PbSnS₂ (P4/mmm) by DFT-r2SCAN → lattice constant a 4.172 Å, lattice parameter c 5.894 Å, density ρ 6.313 g cm⁻³, mean nearest-neighbour distance 2.947 Å; vs experiment: PbSnS2 (teallite, Pnma): density = 6.4 g/cm³
Fe₇Pt₂Ni₅ (P4/mmm) by DFT-PBEsol → lattice constant a 2.568 Å, lattice parameter c 24.84 Å, density ρ 10.90 g cm⁻³, mean nearest-neighbour distance 2.501 Å
PbMgSe₂ (Pmmn) by r2SCAN+rVV10 → lattice constant a 4.331 Å, b-axis length 4.495 Å, lattice parameter c 11.85 Å, density ρ 5.608 g cm⁻³, mean nearest-neighbour distance 2.679 Å, min. Mg–1NN distance 2.566 Å
Ba3FeNb2O9 (P-3m1) by DFT-r2SCAN → lattice constant a 5.792 Å, lattice parameter c 7.068 Å, density ρ 6.451 g cm⁻³, mean nearest-neighbour distance 2.170 Å
bromoform (CHBr3) (P63) by HSE06+D3 → lattice constant a 6.460 Å, lattice parameter c 7.355 Å, density ρ 3.157 g cm⁻³, mean nearest-neighbour distance 1.586 Å, min. H–1NN distance 1.084 Å, longest H bond length in the first coordination shell 1.084 Å
Ne (Im3̄m) by HSE06+D3 (remark: doubtful: two programs disagree under rVV10) → lattice constant a 3.310 Å, density ρ 1.849 g cm⁻³, mean nearest-neighbour distance 2.866 Å, min. Ne–1NN distance 2.866 Å, longest Ne bond length in the first coordination shell 2.866 Å; vs experiment: Ne (solid, Fm-3m): density = 1442 kg/m³, or 1.442 g/cm³ (24.54 K, at the triple point)
Sc2CrPt9 (P4/mmm) by DFT-r2SCAN → lattice constant a 3.956 Å, lattice parameter c 11.89 Å, density ρ 16.93 g cm⁻³, mean nearest-neighbour distance 2.783 Å
Ta₄NbFe (C2/m) by DFT-r2SCAN → lattice constant a 10.32 Å, b-axis length 3.235 Å, lattice parameter c 6.372 Å, density ρ 14.38 g cm⁻³, mean nearest-neighbour distance 2.734 Å, β (conventional cell) 108.7 degrees
CdH₁₂TeO₉ (R3) by DFT-HSE06 → lattice constant a 9.269 Å, lattice parameter c 9.095 Å, density ρ 2.916 g cm⁻³, mean nearest-neighbour distance 1.166 Å, min. Cd–1NN distance 2.287 Å, longest Cd bond length in the first coordination shell 2.336 Å
C₄H₄As₈ (P2₁/c) by DFT-r2SCAN → lattice constant a 9.791 Å, b-axis length 6.395 Å, lattice parameter c 12.73 Å, density ρ 3.539 g cm⁻³, mean nearest-neighbour distance 1.626 Å, β (conventional cell) 129.9 degrees
Sc₂CoIn (P4/mmm) by DFT-PBEsol → lattice constant a 3.158 Å, lattice parameter c 7.319 Å, density ρ 5.998 g cm⁻³, mean nearest-neighbour distance 2.793 Å
NbPt₂Se₄Te₂ (Cm) by r2SCAN+rVV10 → lattice constant a 19.12 Å, b-axis length 3.704 Å, lattice parameter c 6.051 Å, density ρ 8.174 g cm⁻³, mean nearest-neighbour distance 2.549 Å, β (conventional cell) 91.68 degrees